Crystal & Space group & System & Method & Remark & Result \\
\hline
the reaction Pt(MeCp)(CH3)3* + O* → Pt(CH3)3* + cyclo[C(CH3)(O)CHCHCHCH]* on Pt(111) & - & - & rev-vdW-DF2 & this method puts whole depositions too far uphill & reaction energy for separately adsorbed reactants and products -2.09 eV \\
Si3H8* → SiH3SiHSiH3* + H* over Si-terminated tetragonal MoSi2(112) in the presence of 4.0 N(CH3)2 per nm² & - & 1.24 nm² surface supercell & r2SCAN+rVV10//rev-vdW-DF2 & not checked against measurements & reaction energy for separately adsorbed reactants and products -0.15 eV \\
Be/Sn co-substituted AlN in the layered hexagonal phase, kept flat, with cation-site fractions of 4.17% and 4.17%, respectively & - & zero pressure, one Al44Be2Sn2N48 SQS & HSE06 on r2SCAN+rVV10 geometries & this method missed its lab check & calculated energy band gap (counting any defect levels) 4.10 eV \\
HfSiO4 & I41/amd & N on O's site next to N on O's site, charge +1, spin 1/2, about C1 symmetry & DD-PBE0 on HSE06 geometries & a lower, rearranged state exists & total spin population on the Hf atoms 0.03 electrons; total spin population on the N atoms 0.84 electrons; total spin population on the O atoms 0.09 electrons; total spin population on the Si atoms 0.04 electrons \\
Ta-terminated θ-TaN(0001) surface, free of adsorbates & - & etch step CH3F(g) → CH3 (on 3 Ta) + F (on 3 Ta) (CH3F breaking its C-F bond), surface unit cell of 0.89 nm² & r2SCAN+rVV10 & its electronic state is in doubt; the surface is metastable, as it has a lower form & ZPVE correction to the adsorption energy before reaction 0.03 eV; difference in zero-point vibrational energy between the product and the separated reactants -0.08 eV \\
reactant complex of the gas-phase reaction Hf(N(CH3)2)3Cp + HOSiH2OSiH2OH → Hf(OSiH2OSiH2OH)(N(CH3)2)2Cp + HN(CH3)2 & - & singlet; path: direct proton transfer from the second OH; second reactant: a molecular model of a pair of neighbouring silanols; surface modeled: silica & PW6B95-D3(BJ)//ωB97X-D3(BJ) & not checked against measurements & relative enthalpy at 298 K (vs. separated reactants) -83.4 kJ/mol \\
hydroxylated hexagonal La2O3(0001) (10.0 OH/nm²) & - & O atom (bonded to Mo, and to La of the surface) of intact adsorbed MoO2Cl2, coverage = 0.83/nm2 & PBEsol ΔSCF on r2SCAN+rVV10 geometries & its lab check passed, but had no case like this; one of several forms of this termination; the surface is metastable, as it has a lower form; partly dissociated, with a bond stretched by over 18%; a bond of the surface opens; a little less sure, as it converged slowly & O 1s binding energy (referenced to the vacuum level of the adsorbate-free surface, calibrated to one measured line) 534.26 eV \\
homogeneous gas reaction RhH(CO)4 + SiHCl → Rh(SiH2Cl)(CO)4 (bond insertion) & - & - & r2SCAN-D4//ωB97X-D3(BJ) & the same calculation in ωB97M-V missed its lab check on transition metals' reaction enthalpies & enthalpy change from reactants to products at 298 K -253.1 kJ/mol \\